Simulation summary

| Compound | Symmetry | Method | Result |
|---|---|---|---|
| Ca4SiP4 | P42/nmc | r²SCAN shifted to the HSE06 gap | refractive index at long wavelengths 2.83; electronic permittivity 8.02; refractive index at 589 nm 3.38; birefringence at long wavelengths 0.049; birefringence at 589 nm 0.191; onset of direct absorption at 1 per μm 1.81 eV |
| trigonal Sr6N3I2Cl | P-3m1, trigonal | r²SCAN+rVV10 shifted to the HSE06 gap | refractive index at long wavelengths 2.17; electronic permittivity 4.70; refractive index at 589 nm 2.29; birefringence at long wavelengths 0.041; birefringence at 589 nm 0.049; Abbe number 11 |
| rhombohedral BaMnF6 | R-3m, rhombohedral | r²SCAN+U shifted to the HSE06 gap | refractive index at long wavelengths 1.63; electronic permittivity 2.67; refractive index at 589 nm 1.65; birefringence at long wavelengths 0.029; birefringence at 589 nm 0.030; Abbe number 42 |
| orthorhombic NiTeO4 | Imma, orthorhombic | r²SCAN+U shifted to the HSE06 gap | refractive index at long wavelengths 1.91; electronic permittivity 3.65; refractive index at 589 nm 1.96; birefringence at long wavelengths 0.101; birefringence at 589 nm 0.111; Abbe number 28 |
| orthorhombic LaPoI | Pmmn, orthorhombic | r²SCAN+rVV10 shifted to the HSE06 gap | refractive index at long wavelengths 2.52; electronic permittivity 6.36; refractive index at 589 nm 2.89; birefringence at long wavelengths 0.276; birefringence at 589 nm 0.533; onset of direct absorption at 1 per μm 2.62 eV |
| monoclinic (H3O)Al(H5O2)F5·2H2O | Pc, monoclinic | r²SCAN+rVV10 shifted to the HSE06 gap | refractive index at long wavelengths 1.40; electronic permittivity 1.97; refractive index at 589 nm 1.41; birefringence at long wavelengths 0.031; birefringence at 589 nm 0.032; Abbe number 110 |
| monoclinic La(SeO3)F | P21/c, monoclinic | r²SCAN shifted to the HSE06 gap | refractive index at long wavelengths 1.83; electronic permittivity 3.36; refractive index at 589 nm 1.86; birefringence at long wavelengths 0.066; birefringence at 589 nm 0.070; Abbe number 42 |
| hexagonal WTeSe | P-6m2, hexagonal | r²SCAN shifted to the HSE06 gap+SOC | refractive index at long wavelengths 3.71; electronic permittivity 13.8; refractive index at 589 nm 4.24; birefringence at long wavelengths 0.774; birefringence at 589 nm 0.914; onset of direct absorption at 1 per μm 1.31 eV |
| hexagonal Ba3SrRe2O9 | P63/m, hexagonal | r²SCAN shifted to the HSE06 gap | refractive index at long wavelengths 2.61; electronic permittivity 6.80; refractive index at 589 nm 1.00; birefringence at long wavelengths 0.947; birefringence at 589 nm 1.812; onset of direct absorption at 1 per μm 1.37 eV |
| 6H-rubidium magnesium chloride | P63/mmc, hexagonal | r²SCAN+rVV10 shifted to the HSE06 gap | refractive index at long wavelengths 1.67; electronic permittivity 2.81; refractive index at 589 nm 1.69; birefringence at long wavelengths 0.002; birefringence at 589 nm 0.002; Abbe number 52 |
| Tm2S3 | R-3c | r²SCAN shifted to the HSE06 gap | refractive index at long wavelengths 2.34; electronic permittivity 5.48; refractive index at 589 nm 2.46; birefringence at long wavelengths 0.027; birefringence at 589 nm 0.031; Abbe number 15 |
| rhombohedral BaCa6O(PO4)4 | R-3m, rhombohedral | r²SCAN shifted to the HSE06 gap | refractive index at long wavelengths 1.68; electronic permittivity 2.83; refractive index at 589 nm 1.70; birefringence at long wavelengths 0.006; birefringence at 589 nm 0.006; Abbe number 67 |
| orthorhombic Cs2ZnCrS4 | Fddd, orthorhombic | r²SCAN+rVV10 shifted to the HSE06 gap | refractive index at long wavelengths 2.11; electronic permittivity 4.44; refractive index at 589 nm 2.28; birefringence at long wavelengths 0.163; birefringence at 589 nm 0.197; onset of direct absorption at 1 per μm 2.46 eV |
| CoSb2O6 | P-31m | r²SCAN+U shifted to the HSE06 gap | refractive index at long wavelengths 1.97; electronic permittivity 3.88; refractive index at 589 nm 2.01; birefringence at long wavelengths 0.079; birefringence at 589 nm 0.077; Abbe number 31 |
| monoclinic KAsOF4 | P21/c, monoclinic | r²SCAN shifted to the HSE06 gap | refractive index at long wavelengths 1.47; electronic permittivity 2.16; refractive index at 589 nm 1.48; birefringence at long wavelengths 0.027; birefringence at 589 nm 0.027; Abbe number 87 |
| triclinic C12H11NO3S2 | P-1, triclinic | r²SCAN+rVV10 shifted to the HSE06 gap | refractive index at long wavelengths 2.07; electronic permittivity 4.28; refractive index at 589 nm 2.51; birefringence at long wavelengths 0.657; birefringence at 589 nm 1.139; onset of direct absorption at 1 per μm 1.87 eV |